First-principles data

r2SCAN with spin–orbit coupling gives RbNa2SbCl6 (R3) a spin splitting ΔE_VB of 11 meV, a conduction-band spin splitting Δ_c of 22 meV and a spin-splitting strength α in the conduction band of 0.20 eV Å.
r2SCAN with spin–orbit coupling predicts that C12H26N6O8 (P-1) has a spin splitting ΔE_VB of 0.00 meV, a coefficient α of the SOC-induced valence-band spin splitting of 0.00 eV Å, a conduction-band spin splitting Δ_c of 0.00 meV and a spin-splitting strength α in the conduction band of 0.00 eV Å.
r2SCAN with spin–orbit coupling gives Cs2TlI3 (Immm) a spin splitting ΔE_VB of 0.00 meV, a coefficient α of the SOC-induced valence-band spin splitting of 0.00 eV Å, a conduction-band spin splitting Δ_c of 0.00 meV and a spin-splitting strength α in the conduction band of 0.00 eV Å.
r2SCAN with spin–orbit coupling predicts that Cu3TaSe2S2 (Cmm2) has a spin splitting ΔE_VB of 3 meV, a coefficient α of the SOC-induced valence-band spin splitting of 0.10 eV Å, a conduction-band spin splitting Δ_c of 21 meV and a spin-splitting strength α in the conduction band of 0.32 eV Å.
r2SCAN with spin–orbit coupling gives SrCa8As6 (R-3) a spin splitting ΔE_VB of 0.00 meV, a coefficient α of the SOC-induced valence-band spin splitting of 0.00 eV Å, a conduction-band spin splitting Δ_c of 0.00 meV and a spin-splitting strength α in the conduction band of 0.00 eV Å.
r2SCAN with spin–orbit coupling predicts that Ba5Bi2O2 (C2/m) has a spin splitting ΔE_VB of 0.00 meV, a coefficient α of the SOC-induced valence-band spin splitting of 0.00 eV Å, a conduction-band spin splitting Δ_c of 0.00 meV and a spin-splitting strength α in the conduction band of 0.00 eV Å.
r2SCAN with spin–orbit coupling predicts that C9H9N3O2S2 (P-1) has a spin splitting ΔE_VB of 0.00 meV, a coefficient α of the SOC-induced valence-band spin splitting of 0.00 eV Å, a conduction-band spin splitting Δ_c of 0.00 meV and a spin-splitting strength α in the conduction band of 0.00 eV Å.
r2SCAN with spin–orbit coupling predicts that Na2ZrBr6 (P-31m) has a spin splitting ΔE_VB of 0.00 meV, a coefficient α of the SOC-induced valence-band spin splitting of 0.00 eV Å, a conduction-band spin splitting Δ_c of 0.00 meV and a spin-splitting strength α in the conduction band of 0.00 eV Å.
r2SCAN with spin–orbit coupling gives NaCoZnH6 (P312) a spin splitting ΔE_VB of 0.00 meV, a coefficient α of the SOC-induced valence-band spin splitting of 0.08 eV Å and a conduction-band spin splitting Δ_c of 26 meV.
r2SCAN with spin–orbit coupling gives alpha-ZrNI (Pmmn) a spin splitting ΔE_VB of 0.00 meV, a coefficient α of the SOC-induced valence-band spin splitting of 0.00 eV Å, a conduction-band spin splitting Δ_c of 0.00 meV and a spin-splitting strength α in the conduction band of 0.00 eV Å.
r2SCAN with spin–orbit coupling predicts that Ge2B2O5 (P1) has a spin splitting ΔE_VB of 2 meV and a conduction-band spin splitting Δ_c of 0.00 meV.
r2SCAN with spin–orbit coupling predicts that Cs2Zn2O3 (C2/m) has a spin splitting ΔE_VB of 0.00 meV, a coefficient α of the SOC-induced valence-band spin splitting of 0.00 eV Å, a conduction-band spin splitting Δ_c of 0.00 meV and a spin-splitting strength α in the conduction band of 0.00 eV Å.